We ran DFT (PBEsol) on cubic Fe$_{3}$Al (space group Fm$\bar{3}$m) (-0.75% uniaxial deformation along [110]) and found that its net moment is 1.44 μB/atom. As measured, unstrained Fe3Al (Fm-3m) has a saturation moment per atom of 1.3 μB. We ran hybrid DFT (HSE06) on GaVO4 (space group I41/amd) and found that its energy of formation is -2.11 eV/atom. We ran hybrid DFT (HSE06) on orthorhombic Sr$_{4}$As$_{2}$ClBr (space group Cmmm) (P2/m atomic arrangement with 62% mixed pairs) and found that its calculated band gap is 0.62 eV. When NbAs2 (space group C2/m) (+2.4% biaxial strain in the (001) plane, other dimensions held) is calculated with DFT (r2SCAN), the energy relative to the unstrained cell is 19.66 meV/atom and the mean in-plane stress, positive in tension is 7.019 GPa. When rhombohedral Pb$_{7}$STe$_{6}$ (space group R$\bar{3}$m) (8 GPa) is calculated with DFT (r2SCAN), the lattice constant a is 4.369 Å, the lattice constant c is 74.57 Å, the density is 9.086 g/cm³, the mean distance to the nearest neighbour is 3.070 Å, the shortest distance from Pb to its first shell of neighbours is 2.910 Å and the longest distance from Pb to its first shell of neighbours is 3.122 Å. We ran PET-OMat-S (machine-learned potential) on orthorhombic VNb (space group Pmm2) and found that its volume is 16.0 Å³/atom. When CaV2O6 (space group C2/m) is calculated with B3LYP, the calculated smallest direct gap is 4.344 eV. When orthorhombic CuInSbS$_{4}$ (space group Imma) is calculated with hybrid DFT (HSE06), the density of states within about 0.4 eV of the Fermi level is 0.242 states/eV per atom.